Computed values

We ran harmonic transition-state theory on RPBE//rev-vdW-DF2 on the reaction CC(CF3)O* → CF3CO* + C* on Ru(0001) and found that its decadic logarithm of the forward rate coefficient in s⁻¹ at 200 °C is 7.1, its decadic logarithm of the forward rate coefficient in s⁻¹ at 300 °C is 8.1, its decadic logarithm of the forward rate coefficient in s⁻¹ at 400 °C is 8.8 and its log10 of the backward rate constant in site⁻¹ s⁻¹ at 300 °C and unit coverages is 7.8. We ran harmonic transition-state theory on r²SCAN+rVV10//rev-vdW-DF2 on MoOCl4(ads) → MoCl4(ads) + O(ads) on Mo(321) at an O precoverage of 10.8 nm⁻² (1.11 nm² cell) (remark: the same calculation in rev-vdW-DF2 missed its lab check on clean surfaces' barriers; the layer rearranges into a higher form than its reference, and a lower one may exist; it may split as it lands; the barrier may be far too high, as the top wasn't joined to the reactant; no saddle, as the path falls straight to the products; may be too fast, as any rise to the separated fragments isn't counted) and found that its decadic logarithm of the forward rate coefficient in s⁻¹ at 200 °C is 6.5, its decadic logarithm of the forward rate coefficient in s⁻¹ at 300 °C is 7.5 and its decadic logarithm of the forward rate coefficient in s⁻¹ at 400 °C is 8.3.